Computed values

At the rev-vdW-DF2 level, YScN2 in R-3m (remark: doubtful: it includes the strain energy of another functional's geometry) shows an energy relative to the ordered Cm structure of -7.527 meV per atom. According to PBE, a two-dimensional crystal of TiSSe (remark: without LO-TO splitting) has an ω_max(Γ) of 356 cm⁻¹. At the MACE-MPA-0 (machine-learned potential) level, tetragonal SnPb₆Se₇ in I4/mmm (-2% [001] uniaxial strain) shows a V/N of 29.4 Å3/atom. According to EAM (force field), monoclinic Ni₂Fe₅ in C2/m has a compression modulus of 163 GPa.